Computed values

Crystal & Space group & System & Theory & Seebeck coefficient S at T = 900 K and doping concentration 1e+18 cm⁻³ [μV/K] & Seebeck coefficient S at T = 900 K and doping concentration 1e+19 cm⁻³ [μV/K] & Seebeck coefficient S at T = 900 K and doping concentration 1e+20 cm⁻³ [μV/K] & Seebeck coefficient S at T = 900 K and doping concentration 1e+21 cm⁻³ [μV/K] \\
\hline
orthorhombic perovskite NbKO₃ & - & electrons & HSE06 + SOC & -651 & -454 & -274 & -146 \\
V₂CaO₆ & C2/m & electrons & HSE06 + SOC & -862 & -664 & -465 & -266 \\